Calculated properties

r²SCAN run on trigonal K3LaBi2O6 in P-3m1 finished: mean Bader charge (K) = 0.84 e, mean Bader charge (La) = 2.17 e, mean Bader charge (Bi) = 1.57 e, mean Bader charge (O) = -1.30 e
r2SCAN shifted to the HSE06 gap run on tetragonal Nd2Hf2O5S2 in I4/mmm finished: refractive index at long wavelengths = 2.19, electronic permittivity = 4.79, refractive index at 589 nm = 2.26, birefringence at long wavelengths = 0.011, birefringence at 589 nm = 0.018, Abbe number = 24
r²SCAN run on monoclinic Pt8Ga2Ge in C2/m finished: interband ε2 (3 eV) = 13, interband ε2 (5 eV) = 7.7
r²SCAN run on rhombohedral CrV3Se6 in R3 finished: mean Bader charge (Cr) = 1.23 e, mean Bader charge (V) = 1.37 e, mean Bader charge (Se) = -0.89 e
r2SCAN+rVV10 run on monoclinic PbAlBrCl4 in C2/m finished: mean Bader charge (Pb) = 1.28 e, mean Bader charge (Al) = 2.46 e, mean Bader charge (Br) = -0.54 e, mean Bader charge (Cl) = -0.80 e
r²SCAN run on rhombohedral Hf4MnIr2 in R-3m finished: states at Fermi level with spin-orbit coupling = 0.56 per eV per atom, cohesive energy with spin-orbit coupling = 6.40 eV/atom
r2SCAN+U run on triclinic Ca4Mn3SbO12 in P-1 finished: elastic constant (C45) = 0.8 GPa, elastic constant (C46) = -4.4 GPa, elastic constant (C56) = 6.4 GPa
r²SCAN run on Y4PtAg3 in Pmm2 finished: interband ε2 (0.5 eV) = 70, interband ε2 (0.75 eV) = 54, interband ε2 (1 eV) = 39, interband ε2 (1.25 eV) = 29, interband ε2 (1.5 eV) = 20, interband ε2 (2 eV) = 9.1
r2SCAN+rVV10 run on monoclinic Sr3Al2Sb4 in C2/m finished: states at the Fermi level per eV per atom of its element (Sr 4d) = 0.016, states at the Fermi level per eV per atom of its element (Al 3p) = 0.019, states at the Fermi level per eV per atom of its element (Sb 5s) = 0.003, states at the Fermi level per eV per atom of its element (Sb 5p) = 0.040
r²SCAN run on triclinic Zr2ON2 in P1 finished: bulk over shear modulus = 2.14, longitudinal sound speed = 7.72 km/s, transverse sound speed = 4.14 km/s, mean sound speed = 4.63 km/s, Debye temperature = 585 K, minimum lattice thermal conductivity = 1.6 W/(m K)
r²SCAN run on hexagonal AuIn3Ga3Ge2 in P-62m finished: resistivity times mean free path along worst axis = 14.0 ×10⁻¹⁶ Ω m²
r²SCAN run on MgRhGe2 in Cmcm finished: nearest neighbours (Rh–Ge) = 2.55 Å, nearest neighbours (Mg–Rh) = 2.62 Å
r²SCAN run on ScMgZr2 in P4/mmm finished: unscreened plasma energy of free electrons = 2.95 eV, least unscreened plasma energy over polarisations = 1.81 eV, lowest plasmon = 14.59 eV, plasmonic quality −ε1/ε2 at 633 nm = 0.08, sunlight absorbed by an opaque piece = 40 %, daylight through a 10 nm film = 21 %
r2SCAN+U run on Ba2YTi3O8 in P4/mmm finished: resistivity times mean free path along worst axis = 272 ×10⁻¹⁶ Ω m²
r²SCAN run on SrPt5Ga2 in Immm finished: electrons per atom (filled shells, Pt 5d) = 9.1, band centre from the Fermi level (filled shells, Pt 5d) = -3.22 eV, electrons per atom (filled shells, Ga 4s) = 1.3, band centre from the Fermi level (filled shells, Ga 4s) = -7.19 eV, electrons per atom (filled shells, Ga 4p) = 2.2, band centre from the Fermi level (filled shells, Ga 4p) = -4.18 eV
r2SCAN+rVV10 run on monoclinic Tl2LaNpS4 in P2/m finished: volume = 28 Å³ per atom